We ran linear response in PBEsol on rhenium aluminum silicide (Re2AlSi) (P4mm, No. 99) and found that its total EPC strength is 0.45.